Calculated properties

| crystal | symmetry | system | theory | remark | ω_max(Γ) [1/cm] |
|---|---|---|---|---|---|
| trigonal Pb2CdI6 | P-31m, No. 162 | (0001) plane strained biaxially by -0.75% | LDA | without LO-TO splitting | 130 |
| Sn2In2Te5 | P-3m1 | - | LDA | without LO-TO splitting | 147 |
| tetragonal Zn2SSe | P-4m2, No. 115 | at 3 GPa | MACE-MPA-0 (machine-learned potential) | without LO-TO splitting | 316 |
| tetragonal ZnGdPtGe2 | I-4m2, No. 119 | in the MgGdPtGe2 lattice | r²SCAN | without LO-TO splitting | 236 |
| hexagonal La2AgCd3 | P-6m2, No. 187 | - | PET-OMAD-S (machine-learned potential) | without LO-TO splitting | 132 |
| cubic Ca6SnO8 | Fm-3m, No. 225 | - | rigid-ion Morse (force field) | without LO-TO splitting | 668 |
| monoclinic Ti2Nb2N3 | C2/m, No. 12 | - | GGA-PBEsol | without LO-TO splitting | 620 |
| In2MnCuF6 | Fm-3m | - | MACE-MPA-0 (machine-learned potential) | without LO-TO splitting | 348 |